Formula	Case	Theory	Remark	Isotropic part of the 33S hyperfine tensor at the atom with the largest spin, charge state +3 [MHz]
missing O atom with S added, near the boundary of amorphous Al₂O₃ on amorphous InGaZnO₄	within non-crystalline InGaZnO₄, 2.4 Å from interface no. 1	HSE06	one site in one model; this method missed its lab check	33.3